First-principles data

crystal & case & method & remark & result \\
\hline
the reaction Ru(cyclo[CH2CHCHCHCHCH])(CO)3* → Ru(CO)3* + cyclo[CH2CHCHCHCHCH]* on Al/Ru-terminated RuAl(110) & - & RPBE//rev-vdW-DF2 & this method puts whole depositions too far uphill; a ligand is bound by another atom than usual & reaction energy (each species adsorbed separately) -0.80 eV \\
tetragonal magnesium difluoride & vanadium atom occupying a magnesium lattice site, chemical potentials referenced to the elemental phases & rev-vdW-DF2 with HSE06 band edges & not checked against measurements & formation energy with Fermi level in mid gap 2.82 eV; most stable charge with Fermi level in mid gap 1 e \\